## bare Ta(110), N atom (in C6H18N3Ti; bonded to 2 C and Ti) of the adsorbed product of the step Ti(NMe2)4 → Ti(NMe2)3* + NMe2*, coverage 0.81 per nm²
r2SCAN+rVV10 results
remark: the product may have lower forms
N-C bond length (min): 1.44 Å
maximum bond distance r_max(N–C): 1.45 Å
N–Ti bond length: 1.90 Å
height z (z = 0 at the top heavy atom of the adsorbate-free surface): 3.8 Å

## Cl-terminated Si0.5Ge0.5(100)-(2×1) (one Cl per dimer atom), N atom (bonded to 2 C and Hf; one of 3 alike) of intact adsorbed Hf(NMe2)4, coverage 0.82 per nm²
r2SCAN+rVV10 results
remark: one random arrangement of the alloy; at best metastable, as a reacted form is lower
N-C bond length (min): 1.44 Å
maximum bond distance r_max(N–C): 1.45 Å
N–Hf bond length: 2.00 Å
height z (z = 0 at the top heavy atom of the adsorbate-free surface): 2.3 Å

## hydroxylated α-Al2O3(0001) (15.3 bridging OH/nm²), N atom (in a molecule with no bond to the surface; bonded to 2 C and Si; accepting an H bond from O) of intact adsorbed trimethyl(pyrrolidino)silane, coverage 0.73 per nm²
r2SCAN+rVV10 results
N-C bond length (min): 1.48 Å
maximum bond distance r_max(N–C): 1.49 Å
N–Si bond length: 1.75 Å
H···A hydrogen-bond length (accepted from O): 2.07 Å
height z (z = 0 at the top heavy atom of the adsorbate-free surface): 2.9 Å

## adsorbate-free Ti (0001) facet, N atom (in C5H14NSi; bonded to 2 C and Si, and to Ti of the surface) of reacted SiMe3(NMe2) (split into C5H14NSi (on Ti) and H (on Ti)), coverage 0.84 per nm²
r2SCAN+rVV10 results
remark: other products may be lower
N-C bond length (min): 1.48 Å
maximum bond distance r_max(N–C): 1.50 Å
N–Si bond length: 1.81 Å
N–Ti(surf) bond length: 2.17 Å
height z (z = 0 at the top heavy atom of the adsorbate-free surface): 2.5 Å

## bare Si(100) in the p(2×2) buckled-dimer reconstruction, N atom (in C12H29N3Ta; bonded to 2 C and Ta; one of 2 alike) of reacted Ta(NtBu)(NEt2)3 (split into C12H29N3Ta (on Si) and C4H10N (on Si)), coverage 0.42 per nm²
r2SCAN+rVV10 results
remark: other products may be lower
N-C bond length (min): 1.46 Å
maximum bond distance r_max(N–C): 1.48 Å
N–Ta bond length: 1.97 Å
height z (z = 0 at the top heavy atom of the adsorbate-free surface): 2.6 Å